Simulation summary

When the 15 O atoms (those within 4 Å of the defect) at an O vacancy holding one H (charge -1; as H on metal; the missing O was bonded to 3 In and 1 Ga; nearest metals Ga at 1.7 Å, In at 2.0 Å, In at 2.4 Å, In at 2.7 Å and In at 2.9 Å) in amorphous In-Ga oxide (In:Ga = 1:1) is calculated with r²SCAN (remark: not checked against measurements; a learned potential made the glass; the structure isn't a minimum in HSE06; it may ionize in a larger cell; metals trap two of the electrons, and in HSE06 such forms are almost never as stable as charge +1; without the cell's charged background, about 0.2 eV higher per unit of positive charge), the average initial-state O 1s core-level binding energy shift relative to the same atoms in the defect-free structure is -0.03 eV.

When the 13 O atoms (those within 4 Å of the defect) at an O vacancy (charge +2; the missing O was bonded to 2 In and 1 Ga; nearest metals Ga at 2.0 Å, In at 2.5 Å, In at 3.0 Å, In at 3.2 Å and Ga at 3.4 Å) in amorphous InGaO_x (In/Ga = 3/1) is calculated with r²SCAN (remark: not checked against measurements; a learned potential made the glass; includes a lasting rearrangement of the glass; without the cell's charged background, about 0.2 eV higher per unit of positive charge), the average initial-state O 1s core-level binding energy shift relative to the same atoms in the defect-free structure is -0.07 eV.

When the 11 O atoms (those within 4 Å of the defect) at interstitial H (charge -1; as H on metal; nearest metals Ga at 1.5 Å, Zn at 2.1 Å, Ga at 2.5 Å, Ga at 2.8 Å and Ga at 2.9 Å) in amorphous GaZnO_x (Ga/Zn = 5/1) is calculated with r²SCAN (remark: not checked against measurements; a learned potential made the glass; usually not the lowest form at this charge; without the cell's charged background, about 0.2 eV higher per unit of positive charge), the average initial-state O 1s core-level binding energy shift relative to the same atoms in the defect-free structure is 0.10 eV.

We ran r²SCAN on the 14 O atoms (those within 4 Å of the defect) at an O vacancy holding one H (charge -1; as H on metal; the missing O was bonded to 2 In and 2 Zn; nearest metals In at 2.0 Å, Zn at 2.0 Å, In at 2.1 Å, Zn at 2.3 Å and Ga at 3.4 Å) in amorphous In-Ga-Zn-O (In:Ga:Zn = 2:1:2) (remark: not checked against measurements; a learned potential made the glass; it may ionize in a larger cell; metals trap two of the electrons, and in HSE06 such forms are almost never as stable as charge +1; without the cell's charged background, about 0.2 eV higher per unit of positive charge) and found that its average initial-state O 1s core-level binding energy shift relative to the same atoms in the defect-free structure is -0.13 eV.